Within r2SCAN, an In atom (bonded to 6 O; 3.64 Å from the defect) at interstitial H (charge -1; as H on metal; nearest metals Zn at 1.6 Å, Zn at 1.8 Å, In at 2.7 Å, In at 2.7 Å and Zn at 3.2 Å) in a-InGaZnO4 (remark: not checked against measurements; a learned potential made the glass; usually not the lowest form at this charge; includes a lasting rearrangement of the glass; without the cell's charged background, about 0.2 eV higher per unit of positive charge; with the core hole its sign may differ) is found to have an initial-state In 1s binding-energy shift (relative to its element's mean in the defect-free film) of -0.14 eV and an initial-state In 1s binding-energy shift (relative to the same atom without the defect) of -0.14 eV. Within r2SCAN, an In atom (bonded to 5 O; to 6 O without the defect; 2.10 Å from the defect) at an O vacancy (charge +2; the missing O was bonded to 4 In; nearest metals In at 2.1 Å, In at 2.2 Å, In at 2.9 Å, In at 3.0 Å and In at 3.9 Å) in a-In2O3 (remark: not checked against measurements; a learned potential made the glass; without the cell's charged background, about 0.2 eV higher per unit of positive charge; with the core hole its sign may differ) is found to have an initial-state In 1s binding-energy shift (relative to its element's mean in the defect-free film) of 0.34 eV and an initial-state In 1s binding-energy shift (relative to the same atom without the defect) of 0.19 eV. Within r2SCAN, an In atom (bonded to 4 O; to 6 O without the defect; 2.79 Å from the defect) at an O vacancy holding one H (charge +1; as H on metal; the missing O was bonded to 3 In and 1 Zn; nearest metals In at 2.0 Å, Zn at 2.5 Å, In at 2.6 Å, In at 2.8 Å and In at 3.0 Å) in amorphous In-Zn oxide (In:Zn = 5:1) (remark: not checked against measurements; a learned potential made the glass; without the cell's charged background, about 0.2 eV higher per unit of positive charge; with the core hole its sign may differ) is found to have an initial-state In 1s binding-energy shift (relative to its element's mean in the defect-free film) of 0.72 eV and an initial-state In 1s binding-energy shift (relative to the same atom without the defect) of 0.37 eV. An In atom (neighbours O at 2.12, 2.18, 2.21 and 2.31 Å; H at 1.74 Å; nearest metal Ga at 3.02 Å; 1.74 Å from the defect) at an O vacancy holding one H (charge -1; as H on metal; the missing O was bonded to 2 In and 1 Ga; nearest metals Ga at 1.5 Å, In at 1.7 Å, In at 2.3 Å, Ga at 3.8 Å and In at 3.9 Å) in amorphous 2:1:1 indium-gallium-zinc oxide was studied in r2SCAN (remark: not checked against measurements; a learned potential made the glass; metals trap two of the electrons, and in HSE06 such forms are almost never as stable as charge +1; without the cell's charged background, about 0.2 eV higher per unit of positive charge; with the core hole its sign may differ), where its initial-state In 1s binding-energy shift (relative to its element's mean in the defect-free film) equals 0.26 eV and its initial-state In 1s binding-energy shift (relative to the same atom without the defect) equals 0.16 eV. Within r2SCAN, an In atom (bonded to 6 O; to 5 O without the defect; 2.81 Å from the defect) at interstitial H (charge -1; as a hydroxyl; nearest metals Zn at 2.7 Å, Ga at 2.7 Å, Zn at 2.7 Å, In at 2.8 Å and In at 3.0 Å) in amorphous 4:2:3 indium-gallium-zinc oxide (remark: not checked against measurements; a learned potential made the glass; metals trap two of the electrons, and in HSE06 such forms are almost never as stable as charge +1; includes a lasting rearrangement of the glass; without the cell's charged background, about 0.2 eV higher per unit of positive charge; with the core hole its sign may differ) is found to have an initial-state In 1s binding-energy shift (relative to its element's mean in the defect-free film) of 0.01 eV and an initial-state In 1s binding-energy shift (relative to the same atom without the defect) of -0.16 eV. Within r2SCAN, an In atom (bonded to 5 O; to 6 O without the defect; 2.27 Å from the defect) at an O vacancy holding one H (charge +1; as H on metal; the missing O was bonded to 4 In; nearest metals In at 1.9 Å, In at 2.3 Å, In at 2.3 Å, In at 2.4 Å and In at 3.8 Å) in amorphous In-Ga-Zn oxide (In:Ga:Zn = 5:1:6) (remark: not checked against measurements; a learned potential made the glass; without the cell's charged background, about 0.2 eV higher per unit of positive charge; with the core hole its sign may differ) is found to have an initial-state In 1s binding-energy shift (relative to its element's mean in the defect-free film) of 0.37 eV and an initial-state In 1s binding-energy shift (relative to the same atom without the defect) of 0.21 eV. Within r2SCAN, an In atom (bonded to 5 O; 3.65 Å from the defect) at an O vacancy holding one H (charge +1; as H on metal; the missing O was bonded to 3 In; nearest metals In at 2.0 Å, In at 2.3 Å, In at 2.4 Å, In at 3.1 Å and In at 3.6 Å) in amorphous 10:1:1 indium-gallium-zinc oxide (remark: not checked against measurements; a learned potential made the glass; without the cell's charged background, about 0.2 eV higher per unit of positive charge; with the core hole its sign may differ) is found to have an initial-state In 1s binding-energy shift (relative to its element's mean in the defect-free film) of -0.02 eV and an initial-state In 1s binding-energy shift (relative to the same atom without the defect) of 0.12 eV. Within r2SCAN, an In atom (neighbours O at 2.11, 2.13, 2.16, 2.16, 2.17 and 2.33 Å; nearest metal Zn at 3.11 Å; 2.46 Å from the defect) at interstitial H (charge +1; as a hydroxyl; nearest metals In at 2.4 Å, In at 2.5 Å, In at 2.6 Å, Ga at 3.1 Å and In at 3.1 Å) in amorphous In-Ga-Zn oxide (In:Ga:Zn = 3:1:1) (remark: not checked against measurements; a learned potential made the glass; without the cell's charged background, about 0.2 eV higher per unit of positive charge; with the core hole its sign may differ) is found to have an initial-state In 1s binding-energy shift (relative to its element's mean in the defect-free film) of 0.01 eV and an initial-state In 1s binding-energy shift (relative to the same atom without the defect) of 0.44 eV.